Simulation summary

PBE0-D3(BJ)//ωB97X-D3(BJ) gives the gas-phase dissociation RhCp(CO)(py) → Rh(CO)(py) + Cp (py: pyridine) (remark: not checked against measurements; an electronic state is unsure) a bond dissociation energy (BDE) at 0 K of 2.95 eV.
r2SCAN-D4//ωB97X-D3(BJ) predicts that cleavage of the ClF2–F bond in gas-phase ClF3 (remark: not checked against measurements) has a bond dissociation energy (BDE) at 0 K of 1.95 eV.
ωB97M-V//ωB97X-D3(BJ) predicts that gas-phase InCl2(PH3) fragmentation yielding InCl2 and PH3 (remark: not checked against measurements) has a bond dissociation energy (BDE) at 0 K of 0.43 eV.
r2SCAN-D4//ωB97X-D3(BJ) predicts that the gas-phase dissociation BrO2 → BrO + O (remark: not checked against measurements) has a bond dissociation energy (BDE) at 0 K of 2.36 eV.
r2SCAN-D4//ωB97X-D3(BJ) gives the gas-phase dissociation InMe2(OMe) → InMe2 + OCH3 (remark: not checked against measurements) a bond dissociation energy (BDE) at 0 K of 3.15 eV.
r2SCAN-D4//ωB97X-D3(BJ) predicts that the gas-phase dissociation GeH3F → GeH3 + F (remark: not checked against measurements) has a bond dissociation energy (BDE) at 0 K of 5.26 eV.
PBE0-D3(BJ)//ωB97X-D3(BJ) gives the gas-phase dissociation Sn(tBu)(NMe2) → Sn(tBu) + NMe2 (remark: not checked against measurements) a bond dissociation energy (BDE) at 0 K of 2.54 eV.
CCSD(T)//ωB97X-D3(BJ) predicts that cleavage of the CrO(OH)2–O bond in gas-phase CrO2(OH)2 (remark: not checked against measurements; some of this molecule's thresholds have a large triples correction) has a bond dissociation energy (BDE) at 0 K of 4.85 eV.